First-principles data

bare ZrN(100), ordered monolayer of the thiol C12H26S (R-SH → RS* + ½ H2, R = dodecyl), 3.82 molecules per nm², 2 per cell / rev-vdW-DF2 (remark: this kind of calculation missed its lab check; such changes were mostly too negative) / change in work function on coating 0.93 eV
ordered Hf0.5Zr0.5O2 (space group Pc), fluorine–yttrium defect pair (FO–YZr), polar orthorhombic phase, Hf and Zr in alternate (001) planes, charge -1, spin 1/2, on the O site with 1 Hf and 2 Zr at a mean 2.11 Å, about C1 symmetry, nucleus: Hf with 7 O at 2.06 to 2.23 Å, 3.39 Å from the atom with the most spin / PBEsol on HSE06 geometries (remark: hardly checked against measurements for such a metal; this charge is never the stable one; the isotropic part lacks core polarization) / isotropic ¹⁷⁷Hf hyperfine coupling a 24.3 MHz / axial ¹⁷⁷Hf hyperfine coupling b (A∥ = a + 2b) -1.00 MHz